formula  space group  case  functional  remark  magnetic moment [μ_B/atom]  expt.
(110)-oriented L10 NiPd surface  -  5.8 Å film  DFT-PBE  -  0.58  -
(100)-oriented LaMnFeGe$_{2}$ surface  I$\bar{4}$m2, #119  4.1 Å film  DFT-PBE  -  0.99  -
(110)-oriented Co surface  Fm$\bar{3}$m, #225  11.0 Å film  DFT-PBE  -  1.71  -
MnRuO$_{3}$  R3c, #161  -  DFT-PBE  -  0.60  -
Mg$_{3}$NiO$_{4}$  Pm$\bar{3}$m, #221  -  DFT (r2SCAN)  not the ground state; doubtful  0.25  -
CrNbSe$_{2}$S$_{2}$  -  sheet  DFT-PBEsol  -  0.39  -
Cr$_{2}$SbTe  P$\bar{6}$m2, #187  -  DFT (r2SCAN)  -  1.72  -
CoPt  -  (11-20) film, about 8 Å thick ({110} on the underlying cubic axes), with Ir for the outermost Co  DFT (r2SCAN)  -  0.96  -
alabandite (MnS)  -  -  DFT-PBE  not the ground state  2.27  -
(11$\bar{2}$0)-oriented Co$_{2}$Pd surface  P$\bar{3}$m1, #164  3.9 Å film  DFT (r2SCAN)  -  1.46  -
FeCo  -  (110) film, about 8 Å thick, with Al for the outermost Co  DFT-PBE  -  1.54  -
L12 CoPd$_{3}$  -  -  DFT-PBE  -  0.79  CoPd3 (phase not stated): saturation moment per atom 0.85 μB (extrapolated to 0 K and infinite field, magnetic induction)
TiVTe4  P2/m  sheet, 2 layers  DFT (LDA)  -  0.15  -
CoNiCu  P3m1, #156  -  RPBE  -  0.73  -
Ti$_{4}$Fe$_{3}$Co  Im$\bar{3}$m, #229  -  DFT (r2SCAN)  doubtful  0.14  -
Na$_{4}$Ni$_{2}$AlGaF$_{14}$  C2/m, #12  -  DFT (r2SCAN)  not the ground state  0.18  -
MnAsO$_{3}$  R3m, #160  -  rSCAN  -  0.80  -
MnNiTi2O6  R3  -  DFT (r2SCAN)  not the ground state  0.70  -
FeMoSi2  P21  -  DFT-PBEsol  -  0.07  -
Mn$_{2}$SbPSe$_{6}$  R3, #146  sheet, 2 layers  rVV10  -  0.80  -
Eu$_{2}$STe  P4/mmm, #123  -  DFT (LDA)  -  3.48  -
(010)-oriented CrFeAs$_{2}$ surface  Pmc2$_{1}$, #26  6.0 Å film  DFT-PBEsol  -  0.58  -
Cr$_{2}$Cl$_{3}$Br$_{3}$  -  sheet  MS2  -  0.75  -
(001)-oriented orthorhombic CrB surface  -  7.2 Å film  rev-vdW-DF2  -  0.26  -